Calculated properties

According to RPBE, the (001) surface of Ba7Cu2Bi (Cmc21) (remark: relaxed again to a volume 10% larger than its try's) has a DFT-RPBE adsorption energy E$_{ads}$ of N of -1.33 eV.